Calculated properties

- monoclinic Bi3AgO6 (space group P2/m): GGA-PBEsol m_h* (harmonic average over directions) 2.539 m_0, VRH shear modulus G 31.35 GPa, Young's modulus (Voigt–Reuss–Hill average) 84.00 GPa, ν (Hill average) 0.340, longitudinal wave velocity of the polycrystalline aggregate 3.753 km s⁻¹
- monoclinic KRbI2O6 (space group Pm): vdW-DF3-opt2 m_h* (harmonic average over directions) 0.499 m_0
- Ga4P2AsSb (space group I-42m): rMGGAC m_h* (harmonic average over directions) 0.220 m_0
- tetragonal Al5P4Sb (space group I-4): TPSS m_h* (harmonic average over directions) 0.351 m_0
- rhombohedral Sr2AsCl (space group R-3m): GGA-PBEsol m_h* (harmonic average over directions) 0.562 m_0, VRH shear modulus G 18.87 GPa, Young's modulus (Voigt–Reuss–Hill average) 47.06 GPa, elastic constant C11 64.79 GPa, elastic constant C12 20.85 GPa
- orthorhombic MoBiN3 (space group Cmcm): r²SCAN m_h* (harmonic average over directions) 0.936 m_0
- tetragonal Na3LiI4 (space group I-42m): GGA-PBEsol m_h* (harmonic average over directions) 1.192 m_0, VRH shear modulus G 1.89 GPa, Young's modulus (Voigt–Reuss–Hill average) 5.40 GPa, elastic constant C11 14.04 GPa, elastic constant C12 11.72 GPa, elastic constant C13 11.68 GPa
- Mg4Hg2Te3S3 (space group P1): r²SCAN m_h* (harmonic average over directions) 0.462 m_0, highest Γ-point phonon frequency of the simulation cell 354.3 1/cm, mixing energy relative to Mg2HgTe3 and Mg2HgS3 in the Cc structure 47.88 meV per atom
- orthorhombic MgSiO3 (space group Ibam): r²SCAN m_h* (harmonic average over directions) 2.147 m_0
- orthorhombic InAlNa2H8 (space group Amm2): r²SCAN+D3(BJ)-ATM (remark: doubtful) m_h* (harmonic average over directions) 1.486 m_0
- In6GaP7 (space group R3m): r²SCAN m_h* (harmonic average over directions) 0.182 m_0
- monoclinic PtPdRb4Se4 (space group C2/m): WC (remark: doubtful) m_h* (harmonic average over directions) 1.465 m_0
- triclinic WSc2Y4O12 (space group P1): HISS (remark: doubtful) m_h* (harmonic average over directions) 3.098 m_0
- BiPS2I2 (space group Pm): r²SCAN+D3(BJ) (remark: doubtful) m_h* (harmonic average over directions) 0.824 m_0
- monoclinic TlNa2KBrCl3 (space group Pm): HSE03 m_h* (harmonic average over directions) 1.325 m_0, VRH shear modulus G 9.83 GPa, Young's modulus (Voigt–Reuss–Hill average) 25.27 GPa, highest Γ-point phonon frequency of the simulation cell 165.3 1/cm, mixing energy relative to KNa2TlCl4 and KNa2TlBr4 in the P2/m structure 3.140 meV per atom, ν (Hill average) 0.285
- tetragonal HgRb2SiSe4 (space group I-42m): r²SCAN+SOC (remark: doubtful) m_h* (harmonic average over directions) 1.373 m_0